When PtV2Nb2 in Cm, #8 is calculated with PBEsol, the density of states within about 0.4 eV of the Fermi level is 1.131 states/eV per atom and the energy relative to the P2/m order is -17.12 meV/atom. When NbS2 in P63/mmc, #194 (uniaxial ε_[11-20] = -3%, ε⊥ = 0) is calculated with HSE06+D3(BJ), the density of states within about 0.4 eV of the Fermi level is 0.440 states/eV per atom, the energy relative to the unstrained cell is 10.89 meV/atom and the uniaxial stress, positive in tension is -6.880 GPa. When ordered Hf0.5Ti0.5ZrO in Pm, #6 (Pm-ordered, unlike-pair fraction 46%) is calculated with PBEsol, the density of states within about 0.4 eV of the Fermi level is 0.405 states/eV per atom. We ran LDA on CuAg2SrF8 in I-4, #82 and found that its density of states within about 0.4 eV of the Fermi level is 0.353 states/eV per atom, its spin polarisation near the Fermi level is 17.44 % and its largest spin moment on one atom is 0.520 μB.